* CuAu-ordered In0.5Ga0.5P (P-4m2, tetragonal): GGA-PBE (remark: doubtful: it includes the strain energy of another functional's geometry) ΔH_mix relative to InP (F-43m) and GaP (F-43m) 25.24 meV per atom